## In₄Al₂P₃Sb₂As (space group R3), -2.25% biaxial strain in the (10-10) plane, other dimensions held
GGA-PBEsol results
total energy per atom referenced to zero strain: 12.14 meV/atom
average in-plane stress (tensile positive): -3.342 GPa

## La3Pt2CuIn3 (space group P-62m), +4.5% shear strain between [0001] and [1-100]
SevenNet-l3i5 (machine-learned potential) results
total energy per atom referenced to zero strain: 3.448 meV/atom
stress in shear: 1.024 GPa